r2SCAN+rVV10 predicts that the band of the Si-O stretch of O bonded to Mo and Si (mixed with the Mo-O stretch of O bonded to Mo and Si; one mode per cell) at the reacting site after the step O-Mo(NMe2)3* → O-MoH(NMe2)2* + MeN=CH2 (earlier: Mo(NMe2)4 binds at O-H and loses NMe2 as HNMe2) on α-cristobalite SiO2(101) with 4.9 single silanols per nm² (1.6 nm² cell) (remark: not checked against measurements; the product may have lower forms) has an infrared intensity I⊥ (per cell, field perpendicular to the surface plane) of 420 km/mol. PBEsol predicts that the band of the Si-O stretch of O bonded to two Hf and Si (one mode per cell) at the reacting site after the step SiCl4 → SiCl3* + Cl* on adsorbate-free monoclinic HfO2(-111) (cell area 1.3 nm²) (remark: such values missed their lab check in r2SCAN+rVV10; the product may have lower forms) has a harmonic frequency ω of 943 cm⁻¹. r2SCAN on HSE06 geometries gives the Ca-Si pair (Ca(Ga)–Si(Ga)) in beta-Ga2O3 (No. 12) (charge +1, spin 1/2, on the Ga site with 4 O at a mean 1.84 Å and the Ga site with 6 O at a mean 2.00 Å, about C1 symmetry, nucleus: O with 2 Ga at 1.91 to 2.06 Å and 1 Ca at 2.32 Å, with the most spin) a ¹⁷O quadrupole coupling constant of -11.6 MHz and an atomic spin population (Voronoi partitioning) of 0.724 electrons. LAK on r2SCAN geometries gives an O atom (bonded to 4 In at 2.10 to 2.42 Å) in In-Ga-Zn oxide (amorphous, 5:1:3 metal atomic ratio) (pristine structure from quench run 5) (remark: such values missed their lab check; a learned potential made the glass) a ¹⁷O quadrupole coupling constant (C_Q) of 0.95 MHz. r2SCAN+rVV10//rev-vdW-DF2 predicts that atomic Si adsorbed on Al/Cu-terminated θ-CuAl2(101) (remark: the same calculation in rev-vdW-DF2 missed its lab check) has an energy of formation from SiH4(g) and H2(g) of -0.05 eV. rev-vdW-DF2 predicts that the dissociation of surface-bound SiH2N(C(CH3)(NCH3))(CH3) into surface-bound N,N'-dimethylacetamidinate (Me-amd) and SiH2 on Ni/Si-terminated NiSi(010) (axes b < a < c) (Me-amd: N,N'-dimethylacetamidinate) has a nitrogen-silicon distance in the activated complex (bond being broken) of 2.60 angstrom, a magnitude of the imaginary frequency at the transition state in the rigid-slab approximation of 105 cm⁻¹, a net Bader charge on the adsorbate in the activated complex of -1.73 e and a zero-point energy correction to the forward activation energy of -0.05 eV. r2SCAN+rVV10 predicts that SiH2(NHtBu)2 adsorbed on bare GaN(10-10) (adsorbed as the whole molecule, 0.55 per square nanometre) (remark: partly dissociated, with a bond stretched by over 18%) has an adsorbate net charge from Bader analysis of 0.29 e and a ΔE_vac on adsorption of -0.68 eV. RPA@PBEsol//r2SCAN+rVV10 gives the reaction 1/2 I2(g) → I(surface) on initially bare Si(100), with buckled dimers (p(2×2)), after adsorbing 8.5 I per nm² (1.18 nm² cell) (remark: r2SCAN+rVV10 missed its lab check on metals; a rebuilt layer, which a real surface needn't reach) an average reaction energy from zero to this coverage of -1.35 eV.